Simulation summary

Formula; Case; Functional; Remark; Electric quadrupole coupling constant C_Q of the O-17 nucleus [MHz]
non-crystalline InGaZnO4 formed by cooling at 3 kelvin per picosecond; O atom (bonded to 1 In and 2 Ga at 1.81 to 2.06 Å), pristine, quenched model 2; LAK on r2SCAN geometries; "such values missed their lab check; a learned potential made the glass"; 4.50